scheelite zirconium germanate, (100) plane strained biaxially by +0.8% by DFT-LDA -> E_strained − E_unstrained 1.413 meV atom⁻¹, average in-plane normal stress (+ tensile, − compressive) 3.052 GPa
NiMoO3 (No. 148), (0001) plane strained biaxially by -1% by HSE06 hybrid DFT -> E_strained − E_unstrained 2.106 meV atom⁻¹, average in-plane normal stress (+ tensile, − compressive) -3.475 GPa
PdTl2F6 (No. 225), uniaxial [110] strain of -2.25% by r2SCAN meta-GGA -> E_strained − E_unstrained 0.591 meV atom⁻¹, stress along the uniaxial loading direction (positive for tension) -0.502 GPa
GeSi9C2 (No. 25), uniaxial ε_[100] = +2.4%, ε⊥ = 0 by PET-MAD-S 1.6 (machine-learned potential) -> E_strained − E_unstrained 5.325 meV atom⁻¹, stress along the uniaxial loading direction (positive for tension) 4.443 GPa
Ca3GeO (No. 74), (001) plane strained biaxially by +2.25% by MACE-MPA-0+D3(BJ) (machine-learned potential) -> E_strained − E_unstrained 8.701 meV atom⁻¹, average in-plane normal stress (+ tensile, − compressive) 2.876 GPa
Cu2CdPbS2Se2 (C2), +3.6% shear strain between [010] and [100] by HSE03 -> E_strained − E_unstrained 3.046 meV atom⁻¹, shear stress component 1.133 GPa
Cs3RbAu2P2 (No. 6), biaxially strained by +3% in the (001) plane, cell otherwise fixed by DFT (PBEsol) -> E_strained − E_unstrained 6.595 meV atom⁻¹, average in-plane normal stress (+ tensile, − compressive) 0.989 GPa
cesium hydrosulfide (No. 11), (010) plane strained biaxially by -0.5% by DFT (PBEsol) -> E_strained − E_unstrained 0.087 meV atom⁻¹, average in-plane normal stress (+ tensile, − compressive) -0.096 GPa
CuInSSe (I212121), -2.25% uniaxial strain along [001] by CHGNet 0.3.0 (machine-learned potential) -> E_strained − E_unstrained 0.475 meV atom⁻¹, stress along the uniaxial loading direction (positive for tension) -0.284 GPa
In4As2PSb (No. 82), (001) plane strained biaxially by +2% by DFT (PBEsol) -> E_strained − E_unstrained 4.811 meV atom⁻¹, average in-plane normal stress (+ tensile, − compressive) 1.326 GPa
Zn4SeS2Te (I-4), +2% biaxial strain in the (100) plane, other dimensions held by Stillinger-Weber (force field) -> E_strained − E_unstrained 10.08 meV atom⁻¹, average in-plane normal stress (+ tensile, − compressive) 3.403 GPa
barium zirconate (No. 140), (001) plane strained biaxially by -3% by PET-OMat-S+D3(BJ) (machine-learned potential) -> E_strained − E_unstrained 24.53 meV atom⁻¹, average in-plane normal stress (+ tensile, − compressive) -9.095 GPa
Cs3TlF4 (No. 160), (0001) plane strained biaxially by -2% by PET-MAD-S 1.6 (machine-learned potential) -> E_strained − E_unstrained 2.234 meV atom⁻¹, average in-plane normal stress (+ tensile, − compressive) -0.676 GPa
CaHgO2 (R-3m), +4.5% uniaxial strain along [11-20] by DFT (PBEsol) -> E_strained − E_unstrained 7.405 meV atom⁻¹, stress along the uniaxial loading direction (positive for tension) 3.098 GPa
La3NOS2 (C2/m), +1.5% shear strain between [100] and [010] by SevenNet-l3i5+D3(BJ) (machine-learned potential) -> E_strained − E_unstrained 0.501 meV atom⁻¹, shear stress component 0.493 GPa
pyrochlore scandium disilicate, (111) plane strained biaxially by -2% by r2SCAN meta-GGA -> E_strained − E_unstrained 12.01 meV atom⁻¹, average in-plane normal stress (+ tensile, − compressive) -10.88 GPa